DFT results

Within r²SCAN + spin-orbit coupling, LiScTeS4 (Imma) is found to have a spin-splitting energy ΔE (VB) of 0.00 meV, an α (VB spin splitting) of 0.00 eV Å, a spin splitting Δ$_{CB}$ of 0.00 meV and a CB spin-splitting coefficient α of 0.00 eV Å. Yb5Cu2Cd (I4/mcm) was studied in r2SCAN, where its bulk modulus equals 39 GPa. Sc$_{5}$Ni$_{2}$In$_{4}$ (#55) was studied in r2SCAN, where its In 5p PDOS per atom integrated over occupied states equals 2.5 and its mean energy of the filled indium 5p states measured from the Fermi level equals -2.56 eV. Cd2PbAs2 (P-3m1) was studied in r²SCAN+rVV10, where its Cd 4d PDOS per atom integrated over occupied states equals 10, its mean energy of the filled cadmium 4d states measured from the Fermi level equals -9.17 eV, its Pb 6s PDOS per atom integrated over occupied states equals 1.9, its mean energy of the filled lead 6s states measured from the Fermi level equals -7.99 eV, its Pb 6p PDOS per atom integrated over occupied states equals 1.8 and its As 4s PDOS per atom integrated over occupied states equals 1.8. CaLa$_{2}$Rh$_{4}$Ga$_{3}$ (#115) was studied in r2SCAN, where its zz component of the Ca electric-field-gradient tensor in its principal axis system equals 2.94 ×10²¹ V/m², its η$_{Q}$(Ca) equals 0.00, its Ca NQCC (absolute value) equals 2.90 MHz, its position of the highest-frequency peak in the calcium NQR spectrum equals 0.622 MHz, its zz component of the La electric-field-gradient tensor in its principal axis system equals -5.68 ×10²¹ V/m² and its η$_{Q}$(La) equals 0.11. Within r²SCAN+rVV10, SrAlBi (#62) is found to have an Al 3p PDOS per atom integrated over occupied states of 2.2, a Bi 6s PDOS per atom integrated over occupied states of 1.7, a mean energy of the filled bismuth 6s states measured from the Fermi level of -11.18 eV, a Bi 6p PDOS per atom integrated over occupied states of 4.3 and a mean energy of the filled bismuth 6p states measured from the Fermi level of -2.36 eV. Within r2SCAN, TaCoGe (#62) is found to have an ε$_{2}$ at 3 eV excluding the intraband (Drude) term of 16 and an ε$_{2}$ at 5 eV excluding the intraband (Drude) term of 11. Cs$_{2}$CoNpO$_{6}$ (#139) was studied in r²SCAN+U shifted to the HSE06 gap, where its refractive index n (λ → ∞) equals 2.25, its ε$_{∞}$ equals 5.05, its real part of the complex refractive index at 589 nm equals 2.49, its optical anisotropy Δn in the long-wavelength limit equals 0.439, its Δn(589 nm) equals 0.702 and its photon energy at which the direct absorption coefficient reaches 1 μm⁻¹ equals 2.66 eV. Within r²SCAN+rVV10, SnNb$_{4}$Se$_{8}$ (#12) is found to have a bare conduction-electron plasma energy E$_{p}$ of 1.94 eV, a lowest of the three principal unscreened plasma energies of 0.74 eV, a position of the lowest plasmon resonance of 20.17 eV, a solar absorptance of an opaque sample of 63 %, a light transmittance τ$_{v}$ of a 10 nm layer of 33 % and a width of the hyperbolic frequency range of 0.11 eV. Rb$_{3}$HSe$_{2}$O$_{8}$ (#15) was studied in r2SCAN, where its O 2p PDOS per atom integrated over occupied states equals 4.9 and its VBM-referenced center of mass of the occupied O 2p partial DOS equals -1.77 eV. Within r2SCAN, Mg$_{3}$CrAu$_{12}$ (#123) is found to have a size of the spin moment per chromium atom with spin-orbit interaction included of 3.91 μ_B and a total spin magnetization with SOC of 4.50 μB per formula unit. Within r2SCAN, Cu$_{9}$Zn$_{2}$Ga (#123) is found to have an ε$_{2}$ at 3 eV excluding the intraband (Drude) term of 8.8 and an ε$_{2}$ at 5 eV excluding the intraband (Drude) term of 6.2. Pt$_{3}$Zn (#65) was studied in r2SCAN, where its mean Bader effective charge Q$_{B}$ of Pt equals -0.24 e and its mean Bader effective charge Q$_{B}$ of Zn equals 0.73 e. Li$_{4}$FeTeO$_{6}$ (#5) was studied in r²SCAN+U, where its electron effective mass m$_{n}$* (density of states) equals 0.40 mₑ, its N$_{c}$ at 300 K equals 6.2e+18 cm^-3, its ΔE to next CB (same spin) equals 3.31 eV, its energy separation to the opposite-spin conduction band minimum equals 0.11 eV, its effective mass of holes equals 9.7 mₑ and its hole density-of-states effective mass equals 8.7 mₑ. RbNaHgF$_{6}$ (#149) was studied in r2SCAN, where its electron eff. mass (ab plane) equals 17 mₑ and its electron mass parallel to the c-axis equals 22 mₑ. Within r2SCAN, SrMgAmRuO$_{6}$ (#7) is found to have an energy above the hull (EAH) of 20 meV/atom, a cohesion energy of 5.45 eV atom⁻¹, a crystal density of 7.63 g cm⁻³ and a formation energy with SOC of -2.552 eV atom⁻¹. Within r2SCAN, Pd$_{5}$Pt$_{2}$Ag$_{2}$ (#2) is found to have a N_4d(E$_{F}$) of Pd in states/(eV·Pd atom) of 1.20, a N_5d(E$_{F}$) of Pt in states/(eV·Pt atom) of 1.45 and a N_4d(E$_{F}$) of Ag in states/(eV·Ag atom) of 0.16. Within r²SCAN+U shifted to the HSE06 gap, Cs$_{2}$MnO$_{4}$ (#62) is found to have a calculated excess of the optical onset over the energy gap of 0.12 eV, a photon energy at which the direct absorption coefficient reaches 10 μm⁻¹ of 3.77 eV, a linear absorption coefficient (direct transitions, 589 nm) of 1.2 per μm and an ideal PCE at 0.5 μm absorber thickness (direct transitions only) of 8.0 %. Within HSE06, C$_{18}$H$_{13}$NO$_{2}$ (#2) is found to have a calculated minimum vertical gap between the valence and conduction bands of 2.29 eV and a bandgap calculated with spin–orbit coupling (SOC) of 2.27 eV. Within r2SCAN, Ca$_{3}$F$_{7}$ (#12) is found to have a T$_{Curie}$ of 0.86 K, a T$_{ord}$ (mean field) of 2.0 K, a Weiss temperature θ$_{W}$ of 2.0 K and a total magnon bandwidth W$_{mag}$ of 2.1 meV. Within r²SCAN+rVV10 shifted to the HSE06 gap, NbBr3 (P-1) is found to have a refractive index n (λ → ∞) of 2.56, an ε$_{∞}$ of 6.54, a real part of the complex refractive index at 589 nm of 2.78, an optical anisotropy Δn in the long-wavelength limit of 0.536, a Δn(589 nm) of 1.429 and a photon energy at which the direct absorption coefficient reaches 1 μm⁻¹ of 1.21 eV. Within r²SCAN+rVV10, K2La2USe6 (C2/m) is found to have an electron effective mass of 47.00 mₑ. KLiSO$_{4}$ (#33) was studied in r²SCAN shifted to the HSE06 gap, where its refractive index n (λ → ∞) equals 1.51, its ε$_{∞}$ equals 2.28, its real part of the complex refractive index at 589 nm equals 1.52, its optical anisotropy Δn in the long-wavelength limit equals 0.004, its Δn(589 nm) equals 0.004 and its Abbe's number equals 86. Experiment gives KLiSO4 (II, P63) a size of the birefringence of 0.0006 (at 546.1 nm). Experiment gives KLiSO4 (hexagonal, P63) a refractive index of 1.4717 (at 589 nm, along c). Within r²SCAN shifted to the HSE06 gap, K$_{3}$Si(NO$_{3}$)F$_{6}$ (#194) is found to have a n$_{o}$(589 nm) of 1.50 and a c-axis refractive index at 589 nm of 1.39.